First-principles data

## hcp holmium (No. 194)
MS2 results
remark: 4f moments left out
spin magnetic moment of Ho: 0.00 μB
expt.: ordered moment = 9.5 μB (hexagonal, for Ho, neutron diffraction)